Simulation summary

We ran PBE on a (110)-oriented cubic AgPb surface (No. 221) (d$_{slab}$ = 10.4 Å) and found that its WF is 4.00 eV. When a neutral Cu vacancy in WMoCuAl5 (P4/mmm) (32-atom cell, from the pure elements) is calculated with PET-OMAD-S (machine-learned potential), the defect formation enthalpy ΔH$_{f}$ is 1.50 eV. When Pt2Al3Ga (Pn-3m) is calculated with PBEsol, the E$_{form}$ is -0.81 eV atom⁻¹. When the (100) surface of PtNiGe2 (Pmn21) (3.6 Å film) is calculated with PBE, the density of electronic states g(E) within roughly 0.2 eV on either side of the Fermi level is 0.425 states/eV per atom. We ran revTPSS on orthorhombic MgCdZn$_{2}$O$_{4}$ (No. 38) and found that its mean atomic volume is 13.7 Å³/atom. We ran PBE on the (11-20) surface of PbSiGe2 (R3m) (12.7 Å film) and found that its computed VBM–CBM gap is 0.00 eV. We ran PBE on the (11-20) surface of In4GaAs2Sb3 (R3m) (6.8 Å film) and found that its electron affinity (EA) is 4.34 eV. When a tin dopant on a gallium site (site 2 of 2) in monoclinic InGa$_{2}$Al$_{3}$P$_{6}$ (No. 8) (site fraction 1/6) is calculated with PBE+D3(BJ) (remark: doubtful: it includes the strain energy of another functional's geometry), the substitution energy E$_{sub}$ is 1.47 eV. When alpha-cesium lead tribromide is calculated with r2SCAN+D3(BJ), the computed VBM–CBM gap is 1.99 eV. When C substituting for N (site 2 of 4) in YSc2N3 (Pmmm) (1 in 12) is calculated with PBE (remark: doubtful: the moment doesn't fit the electron count, so bands are partly filled on this k-mesh), the total magnetic moment per cell is 0.717 μB and the maximum site-projected spin moment is 0.196 μB. We ran PBE on HfZr3CN3 (I4mm) and found that its density of electronic states g(E) within roughly 0.4 eV on either side of the Fermi level is 0.274 states/eV per atom. When neutral carbon in an interstitial position in hexagonal Mg$_{3}$Cd (No. 194) (24-atom host supercell) is calculated with r2SCAN+D3(BJ) (remark: doubtful), the density of electronic states g(E) within roughly 0.4 eV on either side of the Fermi level is 0.363 states/eV per atom.